hydroxylated (-111) face of monoclinic-phase HfO<sub>2</sub> bearing 2.3 terminal and 2.3 bridging OH groups per square nanometer, surface Hf atom (bonded to 6 O, and to O of the adsorbate; 1.6 Å below the adsorbate-free surface's top heavy atom; one of 2 alike) beside the adsorbed product of the step O-H* + Hf(OMe)4 → O-Hf(OMe)3* + MeOH, coverage = 0.76/nm2 | r²SCAN ΔSCF on r²SCAN+rVV10 geometries (remark: its lab check passed, but had no case like this; the product may have lower forms; less sure for a transition metal in a compound) | Hf 4f7/2 relative binding energy (substrate line set to zero): 0.17 eV | Hf 4f7/2 CLS in the initial-state approximation, relative to the substrate peak: 0.04 eV | Hf 4f7/2 XPS shift due to final-state effects, measured from the substrate's own peak: 0.13 eV